Relaxed structures from a DFT study of HCO adsorbed on Mo(321) precovered with 3.0 (CH3)3CN per nm²

They can include metastable forms and reference structures, such as a clean host or a free molecule. Learned potentials proposed many of the starting structures, and made any amorphous part.

A slab (C21H46Mo99N5O), relaxed in rev-vdW-DF2 with the first 45 atoms held:
172
Lattice="13.6343 0 0 -5.9991 12.2436 0 0 0 27.5" pbc="T T F"
Mo 0 0 6
Mo 2.363 1.36 6
Mo 4.727 2.721 6
Mo 7.09 4.081 6
Mo 9.453 5.442 6
Mo -1.818 6.802 6
Mo 0.545 8.162 6
Mo 2.909 9.523 6
Mo 5.272 10.883 6
Mo 9.271 0.291 6.841
Mo 11.635 1.652 6.841
Mo 0.364 3.012 6.841
Mo 2.727 4.373 6.841
Mo 5.09 5.733 6.841
Mo 7.453 7.093 6.841
Mo -3.818 8.454 6.841
Mo -1.454 9.814 6.841
Mo 0.909 11.175 6.841
Mo 4.908 0.583 7.683
Mo 7.272 1.943 7.683
Mo 9.635 3.304 7.683
Mo -1.636 4.664 7.683
Mo 0.727 6.025 7.683
Mo 3.09 7.385 7.683
Mo 5.454 8.745 7.683
Mo 7.817 10.106 7.683
Mo -3.454 11.466 7.683
Mo 0.545 0.875 8.525
Mo 2.909 2.235 8.525
Mo 5.272 3.595 8.525
Mo 7.635 4.956 8.525
Mo 9.998 6.316 8.525
Mo -1.272 7.677 8.525
Mo 1.091 9.037 8.525
Mo 3.454 10.397 8.525
Mo 5.817 11.758 8.525
Mo 9.817 1.166 9.366
Mo 12.18 2.526 9.366
Mo 0.909 3.887 9.366
Mo 3.272 5.247 9.366
Mo 5.636 6.608 9.366
Mo 7.999 7.968 9.366
Mo -3.272 9.328 9.366
Mo -0.909 10.689 9.366
Mo 1.454 12.049 9.366
Mo 3.088 0.115 10.215
Mo 5.447 1.466 10.204
Mo 7.821 2.834 10.208
Mo 10.176 4.194 10.2
Mo -1.079 5.551 10.223
Mo 1.286 6.907 10.214
Mo 3.649 8.281 10.229
Mo 6.015 9.639 10.214
Mo -5.275 10.986 10.238
Mo 5.849 4.492 11.032
Mo -3.043 7.219 11.037
Mo 12.396 0.417 11.089
Mo 1.117 1.769 11.067
Mo 3.474 3.126 11.077
Mo 8.2 5.861 11.05
Mo -0.7 8.562 11.074
Mo 1.674 9.947 11.076
Mo 4.018 11.309 11.08
Mo 7.973 0.733 11.901
Mo 10.385 2.077 11.897
Mo -0.894 3.416 11.885
Mo 1.468 4.76 11.912
Mo 3.848 6.142 11.906
Mo 6.201 7.513 11.917
Mo 8.581 8.853 11.901
Mo -2.706 10.22 11.908
Mo -0.349 11.573 11.853
Mo 6.028 2.345 12.743
Mo 10.734 5.094 12.744
Mo 1.809 7.732 12.745
Mo 3.68 1.017 12.778
Mo 8.36 3.751 12.753
Mo -0.534 6.412 12.774
Mo 4.253 9.138 12.774
Mo -4.622 11.865 12.781
Mo 6.573 10.563 12.895
Mo 8.791 6.706 13.446
Mo 12.923 1.217 13.526
Mo 4.056 3.959 13.454
Mo 6.342 5.321 13.53
Mo -0.174 9.485 13.478
Mo 2.237 10.739 13.538
Mo 4.433 12.213 13.518
Mo 1.578 2.583 13.602
Mo -2.516 8.066 13.579
Mo 10.836 2.924 14.222
Mo 2.057 5.459 14.232
Mo 6.813 8.22 14.246
Mo -2.078 11.011 14.245
Mo 6.147 0.193 14.325
Mo 8.511 1.562 14.313
Mo -0.532 4.186 14.256
Mo 4.234 7.006 14.336
Mo -4.585 9.614 14.292
O 1.552 8.884 14.608
C 3.025 8.885 14.625
N 6.15 11.812 14.59
N 1.209 3.917 15.334
N 6.035 6.518 15.279
N -2.803 9.335 15.341
H 3.309 9.024 15.69
N 7.34 0.873 15.776
H 7.919 4.569 15.965
H 5.864 9.499 16.012
H 0.716 0.043 16.066
H 8.553 6.226 16.068
C 6.251 11.641 16.063
H -0.549 7.989 16.157
H 4.418 10.512 16.241
H 8.091 10.504 16.156
H 12.027 1.55 16.384
H 3.571 3.271 16.425
H 5.545 4.098 16.404
H 10.523 0.621 16.52
H -2.804 6.853 16.485
H -0.368 9.73 16.5
C 5.476 10.409 16.514
C 7.71 11.501 16.494
H 2.524 1.848 16.558
C 7.883 5.497 16.558
C 6.455 6.05 16.633
C -2.403 8.982 16.735
C 11.599 0.606 16.756
C 1.475 3.739 16.787
C -0.882 8.808 16.817
H 2.476 5.69 16.89
C 2.712 2.854 16.968
H 0.176 2.041 17.116
C 5.523 4.939 17.116
H 9.465 7.793 17.149
H 5.231 0.034 17.201
C 7.271 0.787 17.239
H 4.49 5.305 17.19
C -3.076 7.677 17.165
H 1.361 10.851 17.204
H 5.349 1.805 17.349
H -0.65 3.617 17.283
H 0.75 5.723 17.332
H 7.098 8.02 17.319
H -2.493 11.087 17.321
C 1.677 5.131 17.411
H 2.942 11.64 17.42
C 0.288 3.068 17.478
H 9.093 1.952 17.561
H 7.594 2.908 17.584
H 8.288 5.292 17.563
C 6.401 7.221 17.622
H 5.566 10.258 17.601
H 7.804 11.501 17.592
C 5.798 0.855 17.67
H 5.386 7.646 17.666
C -2.847 10.108 17.681
C 1.879 11.691 17.69
H -0.571 8.575 17.849
H -3.943 10.146 17.752
H 11.725 0.561 17.85
C 8.04 1.951 17.88
H 2.978 2.756 18.034
H 5.833 4.571 18.108
H -2.771 7.403 18.189
H 1.955 5.054 18.475
H 0.447 3.035 18.568
H 6.682 6.884 18.632
H -2.444 9.946 18.693
H 5.698 0.764 18.764
H 1.792 11.576 18.783
H 8.01 1.876 18.979

A slab (C21H46Mo99N5O), relaxed in rev-vdW-DF2 with the first 45 atoms held:
172
Lattice="13.6343 0 0 -5.9991 12.2436 0 0 0 27.5" pbc="T T F"
Mo 0 0 6
Mo 2.363 1.36 6
Mo 4.727 2.721 6
Mo 7.09 4.081 6
Mo 9.453 5.442 6
Mo -1.818 6.802 6
Mo 0.545 8.162 6
Mo 2.909 9.523 6
Mo 5.272 10.883 6
Mo 9.271 0.291 6.841
Mo 11.635 1.652 6.841
Mo 0.364 3.012 6.841
Mo 2.727 4.373 6.841
Mo 5.09 5.733 6.841
Mo 7.453 7.093 6.841
Mo -3.818 8.454 6.841
Mo -1.454 9.814 6.841
Mo 0.909 11.175 6.841
Mo 4.908 0.583 7.683
Mo 7.272 1.943 7.683
Mo 9.635 3.304 7.683
Mo -1.636 4.664 7.683
Mo 0.727 6.025 7.683
Mo 3.09 7.385 7.683
Mo 5.454 8.745 7.683
Mo 7.817 10.106 7.683
Mo -3.454 11.466 7.683
Mo 0.545 0.875 8.525
Mo 2.909 2.235 8.525
Mo 5.272 3.595 8.525
Mo 7.635 4.956 8.525
Mo 9.998 6.316 8.525
Mo -1.272 7.677 8.525
Mo 1.091 9.037 8.525
Mo 3.454 10.397 8.525
Mo 5.817 11.758 8.525
Mo 9.817 1.166 9.366
Mo 12.18 2.526 9.366
Mo 0.909 3.887 9.366
Mo 3.272 5.247 9.366
Mo 5.636 6.608 9.366
Mo 7.999 7.968 9.366
Mo -3.272 9.328 9.366
Mo -0.909 10.689 9.366
Mo 1.454 12.049 9.366
Mo 3.079 0.102 10.164
Mo 5.447 1.468 10.204
Mo 7.824 2.824 10.223
Mo 10.191 4.197 10.217
Mo -1.071 5.57 10.227
Mo 1.287 6.92 10.225
Mo 3.632 8.265 10.245
Mo 5.994 9.636 10.218
Mo -5.28 10.99 10.214
Mo 1.122 1.779 11.037
Mo 3.469 3.145 11.048
Mo 5.857 4.492 11.038
Mo 12.379 0.398 11.075
Mo 8.203 5.839 11.062
Mo -3.055 7.23 11.068
Mo -0.697 8.59 11.084
Mo 1.671 9.931 11.107
Mo 4.026 11.287 11.074
Mo 8.541 8.846 11.842
Mo 8.033 0.686 11.873
Mo 10.375 2.047 11.911
Mo -0.883 3.408 11.887
Mo 1.474 4.799 11.935
Mo 3.847 6.136 11.913
Mo 6.207 7.484 11.919
Mo -2.765 10.245 11.895
Mo -0.345 11.596 11.902
Mo 3.6 1.006 12.691
Mo -4.701 11.856 12.745
Mo 6.04 2.356 12.755
Mo 8.399 3.702 12.791
Mo 10.749 5.095 12.751
Mo -0.512 6.413 12.784
Mo 4.286 9.131 12.789
Mo 6.588 10.517 12.789
Mo 1.841 7.823 12.906
Mo 12.963 1.241 13.44
Mo 4.065 3.923 13.461
Mo 6.399 5.331 13.539
Mo 8.793 6.723 13.465
Mo -2.562 8.111 13.472
Mo -0.325 9.503 13.544
Mo 2.184 10.74 13.537
Mo 1.592 2.612 13.616
Mo 4.506 12.102 13.596
Mo 6.13 0.281 14.246
Mo 10.945 2.807 14.222
Mo -0.485 4.202 14.247
Mo 6.849 8.28 14.242
Mo 8.425 1.438 14.262
Mo 2.082 5.487 14.285
Mo 4.339 6.868 14.29
Mo -4.54 9.702 14.375
Mo -2.253 11.126 14.404
C 4.282 1.782 14.561
N 1.407 9.088 14.589
H 4.322 2.771 15.158
N 10.171 1.205 15.33
N 6.144 6.571 15.302
N 1.255 3.889 15.362
O 4.516 0.767 15.511
N -3.429 10.417 15.857
H 6.857 4.018 16.09
H 8.637 5.786 16.104
H -0.076 7.383 16.062
H 3.532 8.107 16.103
C 1.507 8.898 16.063
H 1.598 6.729 16.156
H 3.457 9.882 16.153
H 1.766 1.398 16.342
H 1.006 10.994 16.443
H 12.38 0.144 16.5
H 0.03 1.747 16.474
C 0.924 7.553 16.488
C 2.964 8.971 16.517
H -0.377 9.884 16.484
H 5.119 11.152 16.473
H 5.205 4.392 16.65
C 6.55 6.104 16.657
C 10.368 0.935 16.78
C 1.301 3.481 16.794
C 6.268 4.604 16.818
H 8.285 7.413 16.76
C 0.683 9.99 16.764
C 1.015 1.98 16.902
C 8.049 6.343 16.86
H 11.741 2.603 17.006
H 3.444 3.11 16.991
H -0.731 4.277 17.028
H 2.719 11.781 16.964
C 5.43 12.089 16.962
H 2.968 4.814 17.242
H -3.467 8.115 17.209
H 8.255 1.236 17.253
H 8.061 9.646 17.277
C -3.487 10.298 17.321
C 9.047 0.482 17.409
H 10.04 3.013 17.352
C 2.672 3.767 17.416
C 10.813 2.234 17.462
H -1.867 8.836 17.457
H -5.358 11.399 17.49
C 0.235 4.281 17.563
H 4.68 6.69 17.615
H 0.876 7.488 17.587
H 5.914 7.98 17.575
H 3.047 8.912 17.615
H 2.982 0.152 17.716
H 0.543 5.326 17.685
C 5.757 6.897 17.707
C -2.929 8.919 17.726
H -1.599 11.334 17.703
H 6.54 4.266 17.833
C -4.954 10.416 17.769
H 8.374 6.005 17.858
H 0.772 9.919 17.86
H 1.031 1.652 17.954
C -2.656 11.399 17.996
H 5.607 11.884 18.031
H 9.165 0.333 18.495
H 10.998 2.075 18.537
H 2.643 3.588 18.503
H 0.068 3.85 18.563
H 6.075 6.619 18.724
H -3.025 8.772 18.814
H 8.589 10.291 18.86
H -2.717 11.297 19.092

A slab (C21H46Mo99N5O), relaxed in rev-vdW-DF2 with the first 45 atoms held:
172
Lattice="13.6343 0 0 -5.9991 12.2436 0 0 0 27.5" pbc="T T F"
Mo 0 0 6
Mo 2.363 1.36 6
Mo 4.727 2.721 6
Mo 7.09 4.081 6
Mo 9.453 5.442 6
Mo -1.818 6.802 6
Mo 0.545 8.162 6
Mo 2.909 9.523 6
Mo 5.272 10.883 6
Mo 9.271 0.291 6.841
Mo 11.635 1.652 6.841
Mo 0.364 3.012 6.841
Mo 2.727 4.373 6.841
Mo 5.09 5.733 6.841
Mo 7.453 7.093 6.841
Mo -3.818 8.454 6.841
Mo -1.454 9.814 6.841
Mo 0.909 11.175 6.841
Mo 4.908 0.583 7.683
Mo 7.272 1.943 7.683
Mo 9.635 3.304 7.683
Mo -1.636 4.664 7.683
Mo 0.727 6.025 7.683
Mo 3.09 7.385 7.683
Mo 5.454 8.745 7.683
Mo 7.817 10.106 7.683
Mo -3.454 11.466 7.683
Mo 0.545 0.875 8.525
Mo 2.909 2.235 8.525
Mo 5.272 3.595 8.525
Mo 7.635 4.956 8.525
Mo 9.998 6.316 8.525
Mo -1.272 7.677 8.525
Mo 1.091 9.037 8.525
Mo 3.454 10.397 8.525
Mo 5.817 11.758 8.525
Mo 9.817 1.166 9.366
Mo 12.18 2.526 9.366
Mo 0.909 3.887 9.366
Mo 3.272 5.247 9.366
Mo 5.636 6.608 9.366
Mo 7.999 7.968 9.366
Mo -3.272 9.328 9.366
Mo -0.909 10.689 9.366
Mo 1.454 12.049 9.366
Mo 3.078 0.103 10.168
Mo 5.447 1.467 10.205
Mo 7.823 2.824 10.222
Mo 10.191 4.198 10.216
Mo -1.07 5.569 10.225
Mo 1.288 6.919 10.22
Mo 3.633 8.264 10.241
Mo 5.994 9.636 10.22
Mo -5.28 10.991 10.216
Mo 1.121 1.78 11.043
Mo 5.855 4.492 11.037
Mo 12.379 0.397 11.079
Mo 3.469 3.144 11.05
Mo 8.201 5.84 11.062
Mo -3.056 7.231 11.066
Mo -0.698 8.591 11.079
Mo 1.672 9.931 11.108
Mo 4.025 11.286 11.073
Mo 8.54 8.849 11.844
Mo 8.034 0.684 11.875
Mo 10.375 2.047 11.903
Mo -0.883 3.406 11.89
Mo 1.477 4.797 11.93
Mo 3.852 6.139 11.905
Mo 6.206 7.484 11.921
Mo -2.765 10.247 11.896
Mo -0.343 11.595 11.904
Mo 3.6 1.007 12.697
Mo 10.747 5.1 12.746
Mo 6.043 2.354 12.756
Mo 8.398 3.704 12.786
Mo -0.514 6.411 12.773
Mo 4.286 9.133 12.792
Mo 6.587 10.52 12.794
Mo -4.701 11.859 12.753
Mo 1.839 7.819 12.889
Mo 12.964 1.24 13.45
Mo 4.069 3.922 13.463
Mo 6.393 5.333 13.543
Mo 8.793 6.725 13.465
Mo -2.561 8.113 13.468
Mo -0.323 9.502 13.542
Mo 2.188 10.73 13.548
Mo 1.581 2.611 13.632
Mo 4.505 12.098 13.602
Mo 10.933 2.819 14.202
Mo -0.488 4.204 14.248
Mo 6.849 8.284 14.245
Mo 6.141 0.276 14.25
Mo 8.427 1.437 14.26
Mo 2.083 5.491 14.259
Mo 4.338 6.886 14.293
Mo -4.539 9.705 14.375
Mo -2.246 11.127 14.407
C 4.301 1.784 14.561
N 1.404 9.063 14.585
H 4.329 2.771 15.166
N 10.18 1.203 15.318
N 6.151 6.566 15.303
N 1.261 3.934 15.362
O 4.531 0.766 15.511
N -3.412 10.402 15.857
H 6.986 4.025 16.035
H 1.001 6.682 15.979
H 8.68 5.859 16.061
H 3.218 7.527 16.126
H -0.416 7.729 16.077
C 1.48 8.814 16.052
H 3.623 9.294 16.071
H 1.011 1.494 16.392
C 0.617 7.614 16.44
H 12.588 1.257 16.456
C 2.925 8.55 16.482
H 1.42 10.956 16.465
H 6.036 11.813 16.512
H 5.324 4.304 16.611
C 6.588 6.085 16.645
H -0.152 10.14 16.563
H 2.707 1.918 16.701
C 10.45 1.034 16.77
C 1.348 3.615 16.815
C 6.377 4.57 16.778
C 8.08 6.375 16.837
H 8.276 7.455 16.765
C 0.919 10.035 16.796
H 3.622 11.277 16.864
C 11.895 0.566 16.961
C 1.671 2.13 17.002
H 10.788 3.194 16.995
H -0.805 3.368 16.974
H 3.415 4.257 17.008
H -3.396 8.075 17.131
H 8.461 0.324 17.285
H -0.242 5.024 17.331
H 8.081 9.626 17.282
C -3.458 10.255 17.318
H 9.132 2.664 17.364
C 3.509 12.24 17.379
C 10.194 2.387 17.459
C -0.006 3.955 17.451
C 2.449 4.438 17.497
H 2.234 5.516 17.454
H 0.614 7.473 17.534
H -1.82 8.828 17.451
H -5.313 11.372 17.524
H 5.883 7.913 17.603
H 3.024 8.517 17.579
H 4.715 6.563 17.652
C 5.781 6.822 17.722
C -2.891 8.873 17.691
H -1.563 11.278 17.695
H 3.016 0.093 17.768
H 6.67 4.226 17.784
H 8.43 6.02 17.821
C -4.92 10.378 17.781
H 1.037 9.931 17.887
H 12.163 0.518 18.029
C -2.614 11.335 18.01
H 1.555 1.841 18.06
H 3.731 12.096 18.449
H 10.451 2.343 18.53
H -0.011 3.719 18.528
H 2.539 4.149 18.557
H 6.135 6.546 18.728
H -3.012 8.686 18.771
H -5.003 10.234 18.871
H -2.653 11.198 19.103

A slab (C20H45Mo99N5), relaxed in rev-vdW-DF2 with the first 45 atoms held:
169
Lattice="13.6343 0 0 -5.9991 12.2436 0 0 0 27.5" pbc="T T F"
Mo 0 0 6
Mo 2.363 1.36 6
Mo 4.727 2.721 6
Mo 7.09 4.081 6
Mo 9.453 5.442 6
Mo -1.818 6.802 6
Mo 0.545 8.162 6
Mo 2.909 9.523 6
Mo 5.272 10.883 6
Mo 9.271 0.291 6.841
Mo 11.635 1.652 6.841
Mo 0.364 3.012 6.841
Mo 2.727 4.373 6.841
Mo 5.09 5.733 6.841
Mo 7.453 7.093 6.841
Mo -3.818 8.454 6.841
Mo -1.454 9.814 6.841
Mo 0.909 11.175 6.841
Mo 4.908 0.583 7.683
Mo 7.272 1.943 7.683
Mo 9.635 3.304 7.683
Mo -1.636 4.664 7.683
Mo 0.727 6.025 7.683
Mo 3.09 7.385 7.683
Mo 5.454 8.745 7.683
Mo 7.817 10.106 7.683
Mo -3.454 11.466 7.683
Mo 0.545 0.875 8.525
Mo 2.909 2.235 8.525
Mo 5.272 3.595 8.525
Mo 7.635 4.956 8.525
Mo 9.998 6.316 8.525
Mo -1.272 7.677 8.525
Mo 1.091 9.037 8.525
Mo 3.454 10.397 8.525
Mo 5.817 11.758 8.525
Mo 9.817 1.166 9.366
Mo 12.18 2.526 9.366
Mo 0.909 3.887 9.366
Mo 3.272 5.247 9.366
Mo 5.636 6.608 9.366
Mo 7.999 7.968 9.366
Mo -3.272 9.328 9.366
Mo -0.909 10.689 9.366
Mo 1.454 12.049 9.366
Mo 3.095 0.114 10.212
Mo 5.45 1.47 10.204
Mo 7.825 2.828 10.219
Mo 10.19 4.199 10.218
Mo -1.07 5.565 10.226
Mo 1.29 6.918 10.219
Mo 3.637 8.264 10.242
Mo 5.995 9.641 10.218
Mo -5.275 10.991 10.214
Mo 1.124 1.781 11.037
Mo 5.862 4.491 11.036
Mo 12.382 0.4 11.079
Mo 3.47 3.135 11.064
Mo 8.2 5.84 11.064
Mo -3.055 7.229 11.068
Mo -0.694 8.579 11.072
Mo 1.67 9.935 11.097
Mo 4.024 11.292 11.075
Mo 8.54 8.852 11.849
Mo 8.011 0.697 11.884
Mo 10.37 2.047 11.91
Mo -0.893 3.408 11.888
Mo 1.471 4.801 11.92
Mo 3.855 6.133 11.9
Mo 6.207 7.495 11.916
Mo -2.747 10.238 11.903
Mo -0.343 11.595 11.902
Mo 6.013 2.375 12.74
Mo -4.699 11.868 12.743
Mo 3.631 1.023 12.769
Mo 8.393 3.708 12.782
Mo 10.742 5.097 12.751
Mo -0.516 6.407 12.784
Mo 4.289 9.143 12.789
Mo 6.585 10.535 12.791
Mo 1.858 7.825 12.884
Mo 12.957 1.25 13.435
Mo 4.055 3.98 13.448
Mo 8.783 6.724 13.462
Mo -2.551 8.074 13.465
Mo -0.294 9.445 13.527
Mo 2.179 10.735 13.534
Mo 1.621 2.621 13.556
Mo 6.396 5.324 13.556
Mo 4.492 12.117 13.595
Mo 6.112 0.193 14.222
Mo 10.931 2.819 14.22
Mo 6.841 8.291 14.248
Mo 8.383 1.459 14.251
Mo -0.484 4.192 14.251
Mo 2.085 5.506 14.271
Mo 4.346 6.871 14.289
Mo -4.572 9.692 14.348
Mo -2.216 11.081 14.324
N 1.433 9.065 14.584
N 10.143 1.217 15.313
N 1.275 3.881 15.325
N 6.158 6.576 15.309
N -3.389 10.408 15.792
H -0.052 7.369 16.043
H 1.652 1.29 16.133
H 7.141 4.088 16.063
H 3.56 8.059 16.099
C 1.541 8.873 16.056
H 3.501 9.839 16.138
H 8.693 6.017 16.175
H 1.618 6.703 16.162
H 12.385 0.2 16.445
H 3.579 2.897 16.41
H 1.078 10.975 16.439
H -0.002 1.82 16.515
H 5.43 4.242 16.524
C 0.944 7.533 16.481
C 3 8.933 16.506
H -0.323 9.888 16.481
H 5.132 11.2 16.509
C 1.483 3.389 16.714
C 6.567 6.105 16.662
C 10.375 0.986 16.765
C 1.052 1.924 16.809
C 6.446 4.579 16.767
C 0.738 9.976 16.761
H 11.719 2.702 16.922
C 8.027 6.487 16.924
H 8.158 7.578 16.864
H 3.293 4.551 17.026
H 2.763 11.802 17.026
C 5.454 12.157 16.952
C 2.961 3.502 17.095
H 8.264 1.256 17.266
H 10.016 3.068 17.309
H -0.414 4.28 17.346
H -3.469 8.168 17.27
H 8.116 9.728 17.304
C -3.424 10.351 17.259
C 9.075 0.526 17.433
C 10.811 2.311 17.411
H -1.839 8.852 17.407
H -5.278 11.485 17.407
H 3.098 0.212 17.512
H 4.617 6.487 17.562
H 0.88 7.47 17.579
H 5.738 7.876 17.63
H 3.085 8.874 17.603
H -1.506 11.357 17.559
C 0.634 4.229 17.683
C 5.668 6.779 17.709
C -2.884 8.983 17.718
C -4.878 10.517 17.733
H 1.168 1.551 17.84
H 6.695 4.241 17.787
H 1.02 5.253 17.757
H 8.351 6.15 17.923
H 0.828 9.903 17.857
C -2.557 11.472 17.858
H 5.669 11.994 18.021
H 3.133 3.148 18.125
H 9.216 0.416 18.52
H 11.032 2.177 18.482
H 0.649 3.783 18.69
H 5.969 6.482 18.726
H -2.936 8.897 18.815
H -4.944 10.456 18.832
H -2.606 11.45 18.959
